formula	space group	method	result
orthorhombic IrRu2V	No. 38	DFT (r2SCAN)	V 3d electron count per atom (filled states) 3.8; occupied V 3d band center relative to the Fermi level -2.09 eV; Ru 4d electron count per atom (filled states) 7.2; occupied Ru 4d band center relative to the Fermi level -2.90 eV; Ir 5d electron count per atom (filled states) 7.8; occupied Ir 5d band center relative to the Fermi level -3.67 eV
tetragonal Np2K3O5F2	No. 139	DFT (r2SCAN)	shortest Np–O bond length 2.15 angstrom; shortest Np–F bond length 2.34 angstrom; shortest K–F bond length 2.59 angstrom; shortest K–O bond length 2.91 angstrom
tetragonal PdNi3Ca2As4	No. 115	DFT (r2SCAN)	electric field gradient Vzz at Ca 0.25 ×10²¹ V/m²; EFG asymmetry parameter η at the Ca site 0.16; abs(CQ) for Ca 0.247 MHz; highest pure quadrupole resonance frequency of calcium 0.053 MHz
monoclinic RaZrP2O8	No. 12	DFT (r2SCAN)	calculated smallest direct gap including spin–orbit coupling (SOC) 5.03 eV
trigonal MgNiO2H2Cl2	No. 156	hybrid DFT (HSE06)	calculated min. direct gap 5.02 eV
hexagonal Ce2N2Se	No. 194	hybrid DFT (HSE06)	calculated min. direct gap 1.88 eV; calculated fundamental gap including spin–orbit effects 1.85 eV
tetragonal TaZr	No. 129	DFT (r2SCAN)	cell volume per atom 21 A^3/atom
tetragonal Ba5P	No. 123	DFT (r2SCAN)	shortest Ba–Ba bond length 3.32 angstrom; shortest Ba–P bond length 3.35 angstrom
orthorhombic Pd3SrSi	No. 74	DFT (r2SCAN)	Im ε_inter at ħω = 0.5 eV 31; Im ε_inter at ħω = 0.75 eV 22; Im ε_inter at ħω = 1 eV 22; Im ε_inter at ħω = 1.25 eV 17; Im ε_inter at ħω = 1.5 eV 13; Im ε_inter at ħω = 2 eV 19
YCu2ZnGa	Imm2	DFT (r2SCAN)	electric field gradient Vzz at Y 3.65 ×10²¹ V/m²; EFG asymmetry parameter η at the Y site 0.26; electric field gradient Vzz at Zn 1.40 ×10²¹ V/m²; EFG asymmetry parameter η at the Zn site 0.89; abs(CQ) for Zn 4.13 MHz; highest pure quadrupole resonance frequency of zinc 1.11 MHz
monoclinic Al2SrBa2P4	No. 12	r2SCAN+rVV10 shifted to the HSE06 gap	calculated absorption edge offset above Eg 0.35 eV; threshold energy for direct absorption of 10 per micrometer 2.41 eV; α_direct at λ = 589 nm 2.4 per μm; η_max of an ideal 0.5 μm thick solar cell (direct transitions only) 19.9 %
Rb3TlO3	C2/m	DFT (r2SCAN)	shortest Tl–O bond length 2.12 angstrom; shortest Rb–O bond length 2.66 angstrom